Calculated properties

| Compound | Symmetry | Case | Theory | Remark | DOS within ~0.2 eV of E_F [states/eV per atom] |
|---|---|---|---|---|---|
| SrHfSb | #139 | - | DFT-PBEsol | - | 0.888 |
| Sr3BiO6 | #148 | +1% uniaxial strain along [0001], other dimensions held | OFR2 | doubtful: the average over energy may be far from the value at the Fermi level itself, and can even change the other way | 1.204 |